Simulation summary

TiSi2-type Al$_2$Ru, substitutional silver on the aluminum site, substituted fraction x = 1/16; r²SCAN; substitution energy 2.87 eV
Au$_3$Mn (0001) surface [P6$_3$/mmc], 4.7 Å slab; PBEsol (remark: not the ground state; doubtful); DOS spin polarization near E$_F$ -19.30 %
In5Al3P7Sb [Pm], N substituting for P (site 7 of 7), 1 in 14; r²SCAN; substitution energy 1.23 eV
CuHfSc, (100)-oriented film, ~8 Å thick; r²SCAN; electron work function 3.49 eV
Au$_{12}$Ba [C2/m], neutral gold vacancy (site 2 of 6), periodic cell with 26 atoms; PBEsol; N(E) within ~0.4 eV of E$_F$ 0.278 states/eV per atom
Ti3TaW4 [Cmm2], (010) surface, 9.0 Å film; PBEsol; surface energy γ 2.77 J/m2
SnMoTi [I4/mmm], neutral antisite molybdenum on the titanium sublattice, periodic cell with 30 atoms; mBEEF; N(E) within ~0.4 eV of E$_F$ 0.790 states/eV per atom
AgPd$_2$Se$_4$ [I4$_1$/amd], substitutional copper on the silver site, substituted fraction x = 1/4; v2-sregTM; N(E) within ~0.4 eV of E$_F$ 0.491 states/eV per atom
H4Pb2CuO4Cl2 [P4mm], Se substituting for Cl (1-fold site), 1 in 4; HSE06; computed maximum bandgap in the neighbourhood of the Fermi energy 1.014 eV; computed electronic gap between occupied and empty levels 0.873 eV; net spin magnetic moment per cell 3 Bohr magnetons; highest spin moment of any atom 0.808 Bohr magnetons
Zn$_2$Ag$_3$Sc (10$\bar{1}$0) surface [P6$_3$/mmc], 3.9 Å slab; PBEsol (remark: doubtful); N(E) within ~0.2 eV of E$_F$ 0.614 states/eV per atom
VTi$_2$HfO$_8$ (010) surface [Immm], 9.8 Å slab; vdW-DF2 (remark: doubtful: it includes the strain energy of another functional's geometry); surface energy γ 0.61 J/m2
LiMoS2 [P-1], N substituting for S (site 3 of 4), 1 in 24; r²SCAN; substitution energy 2.04 eV